We ran PBEsol ΔSCF on r²SCAN geometries on a phosphorus-site vacancy next to a tin atom occupying an indium lattice site (V_P–Sn_In) in zinc-blende InP in F-43m, #216 (charge 0, atom: In with 3 P at 2.59 to 2.71 Å and 1 In at 3.05 Å, 2.1 Å from the defect) (remark: such values missed their lab check, which had only other elements; one k-point can split like atoms by about 0.3 eV) and found that its ΔBE(In 3d) vs. defect-free bulk is -0.20 eV.
We ran PBEsol on rescaled r²SCAN geometries on the B–vacancy complex in V in Im-3m, #229 (remark: not checked against measurements; run without spin, though r2SCAN would give the crystal moments) and found that its log₁₀ cv for 50% B trapping at 100 °C (cv in vacancies per host atom) is -34.7, its log₁₀ cv for 50% B trapping at 400 °C (cv in vacancies per host atom) is -19.4 and its log₁₀ cv for 50% B trapping at 800 °C (cv in vacancies per host atom) is -12.4.
We ran HSE06-D3(BJ) on the band of the Si-O stretch of OH bonded to Si (mixed with the motion of the slab's own bonds; the higher in wavenumber of 2 such; one mode per cell) at the reacting site after the step O-HfCl3* + H2O2 → O-HfCl2(OOH)* + HCl (earlier: HfCl4 binds at O-H and loses Cl as HCl) on α-cristobalite SiO2(101) with 4.9 single silanols per nm² (1.6 nm² cell) (remark: not checked against measurements; the product may have lower forms) and found that its absolute IR intensity A per cell (E-field perpendicular to the surface) is 11 km/mol.
We ran r²SCAN+rVV10 on F adsorbed on clean Si(111)-2×2 (adatom and rest-atom structure), 19.5 atoms/nm² (lateral cell area of 1.53 nm²) (remark: a rebuilt layer, which a real surface needn't reach) and found that its average Bader charge on added F atoms coordinated to 1 Si is -0.87 e and its d_F-Si (avg.), added F bound to 1 Si is 1.585 Å.
We ran rev-vdW-DF2 + harmonic transition-state theory on outward hopping of H atoms at the stepped (211) facet of Rh (the weakest-bound atom of a 15.5 H atoms/nm² adlayer (11 per cell), others kept on the surface, from its most stable site 2.15–4.3 Å deep to its most stable site within 2.15 Å below the surface, tunnelling neglected) (remark: not checked against measurements) and found that its rate constant at 200 °C expressed as log₁₀(k/s⁻¹) is 7.9, its rate constant at 300 °C expressed as log₁₀(k/s⁻¹) is 8.8 and its rate constant at 400 °C expressed as log₁₀(k/s⁻¹) is 9.4.
When an O atom (bonded to 3 In; 3.27 Å from the defect) at interstitial H (charge +1; as a hydroxyl; nearest metals Zn at 2.5 Å, In at 2.6 Å, In at 2.6 Å, In at 3.0 Å and Zn at 3.2 Å) in a-In-Zn-O (cation ratio In:Zn = 5:1) is calculated with LAK on r²SCAN geometries (remark: such values missed their lab check; a learned potential made the glass), the C_Q(¹⁷O) is 3.78 MHz.
We ran DFT (r2SCAN) on H_i defect in amorphous In-Ge oxide, cation ratio In:Ge = 5:1 (charge state q = +1, hydroxyl with r(O–In) = 2.28, 2.29, 2.35 Å and r(H···O) = 2.22 Å to the next O) (remark: a learned potential made the glass; this method's wavenumbers just missed their lab check) and found that its harmonic O-H stretching frequency is 3630 1/cm, its O–H bond length is 0.973 Å and its q_Bader(H) is 0.59 e.
When Ta on Zr's site next to interstitial O in monoclinic ZrO2 in P21/c (charge 0, spin 1/2, about C1 symmetry, nucleus: Zr with 8 O at 2.05 to 2.39 Å, 2.19 Å from the atom with the most spin) is calculated with DD-PBE0 on HSE06 geometries (remark: this charge is never the stable one), the e²qQ/h (⁹¹Zr) is 21.4 MHz and the Voronoi spin population of the atom is -0.014 electrons.
We ran rev-vdW-DF2//r²SCAN+rVV10 on clean CoSi2(111) (Si-Co-Si trilayer at the surface) after uptake of 12.8 Cl/nm² (lateral cell area of 1.10 nm²) (remark: a rebuilt layer, which a real surface needn't reach) and found that its work function Φ is 5.41 eV and its change in work function from the unmodified surface is 0.11 eV.
When iridium in an interstitial position (Ir_i) in monoclinic HfO2 (charge +2, spin 1/2, about Ci symmetry, nucleus: O with 4 Hf at 2.19 to 2.28 Å, 2.64 Å from the atom with the most spin, mean of 2 alike) is calculated with r²SCAN on HSE06 geometries, the Voronoi spin population of the atom is 0.094 electrons.
When a silicon atom occupying a hafnium lattice site next to a nitrogen atom occupying an oxygen lattice site (Si_Hf–N_O) in ordered Hf0.5Zr0.5O2 in Pc, #7 (polar orthorhombic phase, Hf and Zr in alternate (001) planes, charge +2, at a 4-fold site of O, C1 symmetry, atom: the defect's Si, with 3 O and 1 N as neighbours) is calculated with DFT (r2SCAN), the largest eigenvalue of the on-site force-constant matrix (all other atoms held fixed) is 45.4 eV/Å², the middle eigenvalue of the on-site force-constant matrix with all other atoms held fixed is 35.1 eV/Å² and the minimum principal value of the onsite force-constant tensor Φii (all other atoms clamped) is 28.2 eV/Å².
When the second intermediate in the aqueous cleavage of the Ga-Sb bond of Ga(OH)2(H2O)-SbH2 (a cluster model of GaSb) by HF (3 further explicit waters, etchant at 1 mol/L, a path on which the metal first binds the new group; at this point: with the bond broken and a new group other than water on the metal) is calculated with ωB97M-V/SMD//B3LYP-D4, the Wiberg index of the Ga–F bond just formed is 0.52.
We ran r²SCAN+rVV10 on the etch step CHF3(g) → CHF (on 1 N) + 2 F (each on 1 Si), with the surface's Si-N parted, and Si-N and Si-N formed (CHF3 breaking its C-F bond) on clean β-Si3N4(0001) surface (periodic slab with a lateral area of 1.50 nm²) (remark: the surface is metastable, as it has a lower form) and found that its slab valence band maximum (VBM) including surface states, relative to vacuum, before reaction is -6.21 eV, its E_LUMO (slab, before reaction, vs. vacuum) is -3.33 eV, its change in the slab's outward dipole per simulation cell on going from the unreacted surface to the saddle point is 0.53 e Å and its Hirshfeld partial charge on the reacting silicon in the transition state is 0.45 e.
When CH3CCHC(CH2)O adsorbate on Al/Cu-terminated η2-CuAl(001) slab (axes b < c < a) is calculated with optB88-vdW//rev-vdW-DF2 (remark: the same calculation in rev-vdW-DF2 missed its lab check), the ΔE_form with CH4, H2O and H2 gases as the energy reference is 3.59 eV.
When one Ne atom in amorphous phase of InGaZnO4 (at one cell's bottleneck, in a ring of 1 Ga, 1 In, 2 Zn and 4 O atoms, centred 1.48 Å from the nearest atom of the undisturbed glass, closest contact Ne to O 2.21 Å) is calculated with transition-state theory on r²SCAN+rVV10 (remark: not checked against measurements; a learned potential made the glass; bonds of the glass change; uncertain by an order of magnitude or more; a real film may be far more permeable), the log10 permeability coefficient (mol m⁻¹ s⁻¹ Pa⁻¹) for that cell at 25 °C, dilute gas is -54.9, the log10 permeability coefficient (mol m⁻¹ s⁻¹ Pa⁻¹) for that cell at 200 °C, dilute gas is -39.8 and the log10 permeability coefficient (mol m⁻¹ s⁻¹ Pa⁻¹) for that cell at 400 °C, dilute gas is -32.2.
When indium diffusion by exchange with a vacancy in Sc-Al compound ScAl in Pm-3m, #221 (starting from In_Sc + V_Sc, lowest-energy pair with In moved to the Al site) is calculated with RPBE on r²SCAN geometries (remark: not checked against measurements; the host rearranges differently round the pair and the lone vacancy), the binding energy of the solute–vacancy pair (positive values mean binding) is 0.24 eV.
When a Ga vacancy near the interface of Si3N4 on the polar faces of Al0.25Ga0.75N (3.9 Å into the Al0.25Ga0.75N from interface 2, the N face, (000-1), of Al0.25Ga0.75N against Si3N4, at a site bonded to 4 N) is calculated with hybrid DFT (HSE06) (remark: one site in one model; the defect moves or rebonds away from this site; this method missed its lab check), the isotropic 14N hyperfine splitting constant of the atom bearing the most spin density, in the +4 charge state is 28.2 MHz.
When an O atom (bonded to 2 In and 1 Ga; 2.84 Å from the defect) at an O vacancy (charge +2; the missing O was bonded to 2 In and 1 Ga; nearest metals In at 1.9 Å, In at 2.3 Å, Ga at 2.6 Å, Ga at 3.1 Å and In at 3.2 Å) in a-In-Ga-O (cation ratio In:Ga = 1:1) is calculated with DFT (r2SCAN) (remark: not checked against measurements; a learned potential made the glass; without the cell's charged background, about 0.2 eV higher per unit of positive charge; with the core hole its sign may differ), the O 1s binding energy shift in the initial-state approximation, relative to the O mean in the pristine film is -0.06 eV and the initial-state O 1s core-level binding energy shift relative to the same atom in the defect-free structure is 0.26 eV.
When migration of the N atom deeper into Al3Ti at its Al-terminated (110) surface (7 N adatoms per cell (10.0 per nm²), the least tightly bound one going from its lowest-energy absorbed state up to 2.15 Å deep to the lowest-energy one 2.15–5 Å deep, the rest staying on the surface) is calculated with rev-vdW-DF2 (remark: not checked against measurements; the layer reconstructs the surface, and other reconstructions may be lower; a whole plane shifted sideways, so it may depend on the slab's size; metastable, as a structure with a displaced host atom lies lower; the saddle leads to a state with a displaced host atom; not the effective barrier, as the route passes a lower minimum that would trap the atom), the energy of the saddle point relative to the starting site, without zero-point energy is 1.53 eV.
We ran HSE06 on r²SCAN geometries on an In atom (bonded to 6 O; 2.84 Å from the defect) at interstitial H (charge -1; as a hydroxyl; nearest metals Ga at 2.3 Å, Ga at 2.4 Å, In at 2.8 Å, In at 2.8 Å and Zn at 2.9 Å) in a-In–Ga–Zn–O with cation ratio In:Ga:Zn = 1:1:2 (remark: such values missed their lab check, which had only other elements; a learned potential made the glass; it may ionize in a larger cell; metals trap two of the electrons, and in HSE06 such forms are almost never as stable as charge +1; includes a lasting rearrangement of the glass) and found that its quadrupole coupling constant C_Q of ¹¹⁵In is 333 MHz.
When the Mn-N pair (Mn on Co's site and interstitial N) in Co in Fm-3m (108-site supercell, 1.91 Å apart, sharing 4 host neighbours, N beside 5 Co) is calculated with PBEsol on rescaled r²SCAN geometries (remark: not checked against measurements; the functionals find different magnetic states), the binding energy (positive for attraction) is 0.294 eV.
We ran binary-encounter-Bethe (BEB) theory on G0W0 levels//ωB97X-D3(BJ) on gaseous SbCl2(NMe2) (name: dichloro(dimethylamido)antimony) (remark: not checked against measurements) and found that its electron energy at the peak of the ionisation cross section is 68 eV.
We ran DD-r²SCAN on a scandium atom occupying a silicon lattice site next to a phosphorus atom occupying a carbon lattice site (Sc_Si–P_C) in 4H-SiC in P6_3mc, #186 (most stable configuration of each charge state) (remark: not checked against measurements) and found that its relaxation volume of the defect with charge +1, electron chemical potential at the VBM is 19.7 Å3, its relaxation volume of the defect with charge +1, electron chemical potential at the CBM is 20.2 Å3, its biaxial strain coefficient of the formation energy ((001) plane, tensile strain positive) in charge state +1, Fermi energy at the valence-band maximum is -683 meV/%, its minimum ∂E_form/∂ε over orientations, uniaxial tension along [100] with lateral relaxation, charge state +1, Fermi level at Ev is -274 meV/% and its max ∂E_form/∂ε for [100] uniaxial stress, tension positive, maximum taken over orientations, charge state q = +1, εF = VBM is -269 meV/%.
We ran rev-vdW-DF2//r²SCAN+rVV10 on the reaction Br(g) → Br(surface) on Br adsorbed on clean Nb(110), coverage 1.1 nm⁻² (lateral cell area of 0.92 nm²) (remark: r2SCAN+rVV10 missed its lab check) and found that its mean reaction energy between zero coverage and this coverage is -4.43 eV.